Computed values

[HSE06] monoclinic HfO2, zirconium substituting for hafnium (ZrHf), charge -1, spin 1/2, about C1 symmetry, nucleus: Hf with 7 O at 2.03 to 2.24 Å, 3.34 Å from the atom with the most spin: net spin on the atom (in its Voronoi cell) = 0.048 electrons, net p spin on the atom (in its PAW sphere) = 0.001 electrons, net d spin on the atom (in its PAW sphere) = 0.040 electrons
[r2SCAN on HSE06 geometries] Si-I, carbon–nitrogen complex (C_i–N_i), charge 0, spin 1/2, about Cs symmetry, nucleus: Si with 1 N at 1.74 Å, 1 C at 1.84 Å and 3 Si at 2.32 to 2.50 Å, 1.84 Å from the atom with the most spin, mean of 2 alike: net spin on the atom (in its Voronoi cell) = 0.009 electrons
[r2SCAN on HSE06 geometries] 4H-SiC, boron–vacancy complex (BSi–VC), 4H polytype, charge 0, spin 1/2, on the hexagonal site of C and the quasi-cubic site of Si, about Cs symmetry, nucleus: Si with 4 C at 1.88 Å, 3.04 Å from the atom with the most spin, mean of 2 alike: net spin on the atom (in its Voronoi cell) = 0.018 electrons
[DD-PBE0 on HSE06 geometries] alpha-quartz SiO2, silver substituting for silicon (AgSi), charge 0, spin 1/2, about C2 symmetry, nucleus: Si with 4 O at 1.60 to 1.62 Å, 3.6 Å from the atom with the most spin, mean of 2 alike (remark: HSE06, which gave the structure, may spread the hole too far): net spin on the atom (in its Voronoi cell) = 0.001 electrons
[PBEsol on HSE06 geometries] β-Si3N4 (P63/m), arsenic substituting for silicon (AsSi), charge -2, spin 1/2, about C1 symmetry, nucleus: Si with 4 N at 1.71 to 1.77 Å, 3.11 Å from the atom with the most spin (remark: this charge is never the stable one): net spin on the atom (in its Voronoi cell) = 0.005 electrons